{"formula": "elementary step chain-C6* → CCCC* + C2* over Ir(111)", "case": "chain-C6: a chain of bare carbon atoms", "xc": "harmonic transition-state theory on RPBE//rev-vdW-DF2", "log10 of the forward rate constant in s⁻¹ (200 °C)": -10.5, "log10 of the forward rate constant in s⁻¹ (300 °C)": -6.4, "log10 of the forward rate constant in s⁻¹ (400 °C)": -3.6, "log10 of the backward rate constant in s⁻¹ (300 °C, per site at unit coverages)": 1.9}
{"formula": "cyclo[C(CH₂CH₃)CCHCHCH]* + O* → cyclo[C(CHCH₃)CCHCHCH]* + OH* on Ru(10-15)", "xc": "harmonic transition-state theory on r2SCAN+rVV10//rev-vdW-DF2", "remark": "the same calculation in rev-vdW-DF2 missed its lab check on barriers", "log10 of the forward rate constant in s⁻¹ (200 °C, per site at unit coverages)": 0.6, "log10 of the forward rate constant in s⁻¹ (300 °C, per site at unit coverages)": 2.8, "log10 of the forward rate constant in s⁻¹ (400 °C, per site at unit coverages)": 4.3, "log10 of the backward rate constant in s⁻¹ (300 °C, per site at unit coverages)": 3.2}
{"formula": "elementary step SiI₃CH₃* + * → CH₃* + SiI₃* on Si-terminated TiSi₂(111) in the C54 phase", "xc": "harmonic transition-state theory on r2SCAN+rVV10//rev-vdW-DF2", "remark": "the same calculation in rev-vdW-DF2 missed its lab check on barriers; only an estimate, as no saddle converged", "log10 of the forward rate constant in s⁻¹ (200 °C)": -1.8, "log10 of the forward rate constant in s⁻¹ (300 °C)": 0.9, "log10 of the forward rate constant in s⁻¹ (400 °C)": 2.8, "log10 of the backward rate constant in s⁻¹ (300 °C, per site at unit coverages)": -3.1, "log10 of the reaction probability per collision from the gas (300 °C)": -11.0}
{"formula": "the reaction MoO2* → MoO* + O* on Mo(321)", "xc": "harmonic transition-state theory on optB88-vdW//rev-vdW-DF2", "remark": "the same calculation in rev-vdW-DF2 missed its lab check on barriers", "log10 of the forward rate constant in s⁻¹ (200 °C)": 3.6, "log10 of the forward rate constant in s⁻¹ (300 °C)": 5.3, "log10 of the forward rate constant in s⁻¹ (400 °C)": 6.5, "log10 of the backward rate constant in s⁻¹ (300 °C, per site at unit coverages)": 6.1}
{"formula": "the reaction Ni(dmap)* + H* → Ni* + Hdmap* on Si-terminated NiSi2(111)", "case": "Hdmap: 1-dimethylamino-2-propanol, dmap: 1-dimethylamino-2-propoxide", "xc": "harmonic transition-state theory on r2SCAN+rVV10//rev-vdW-DF2", "remark": "the same calculation in rev-vdW-DF2 missed its lab check on barriers; the saddle is only one stage's, and another may be higher; DFT didn't follow the whole path", "log10 of the forward rate constant in s⁻¹ (200 °C, per site at unit coverages)": -10.2, "log10 of the forward rate constant in s⁻¹ (300 °C, per site at unit coverages)": -5.8, "log10 of the forward rate constant in s⁻¹ (400 °C, per site at unit coverages)": -2.7, "log10 of the backward rate constant in s⁻¹ (300 °C, per site at unit coverages)": 6.7}
{"formula": "the reaction CH2NH2* → CH2NH* + H* on Al-terminated RuAl(100)", "xc": "harmonic transition-state theory on r2SCAN+rVV10//rev-vdW-DF2", "remark": "the same calculation in rev-vdW-DF2 missed its lab check on barriers", "log10 of the forward rate constant in s⁻¹ (200 °C)": 3.2, "log10 of the forward rate constant in s⁻¹ (300 °C)": 4.9, "log10 of the forward rate constant in s⁻¹ (400 °C)": 6.1, "log10 of the backward rate constant in s⁻¹ (300 °C, per site at unit coverages)": 8.6}
{"formula": "reaction cyclo[CH2CH2CH2CH2CH2]* → cyclo[CH2CH2CH2CH2CH]* + H* on Si-terminated hexagonal MoSi2(10-11)", "xc": "harmonic transition-state theory on optB88-vdW//rev-vdW-DF2", "remark": "the same calculation in rev-vdW-DF2 missed its lab check on barriers; the barrier may be too low, as DFT didn't follow the whole path", "log10 of the forward rate constant in s⁻¹ (200 °C)": -2.7, "log10 of the forward rate constant in s⁻¹ (300 °C)": -0.2, "log10 of the forward rate constant in s⁻¹ (400 °C)": 1.5, "log10 of the backward rate constant in s⁻¹ (300 °C, per site at unit coverages)": -2.2, "log10 of the reaction probability per collision from the gas (300 °C)": -11.7}
{"formula": "elementary step Ti(NH₂)Br* → Ti(NH₂)* + Br* at the N/Ti-terminated (100) surface of TiN", "xc": "harmonic transition-state theory on RPBE//rev-vdW-DF2", "log10 of the forward rate constant in s⁻¹ (200 °C)": -2.4, "log10 of the forward rate constant in s⁻¹ (300 °C)": 0.2, "log10 of the forward rate constant in s⁻¹ (400 °C)": 2.1, "log10 of the backward rate constant in s⁻¹ (300 °C, per site at unit coverages)": 12.4}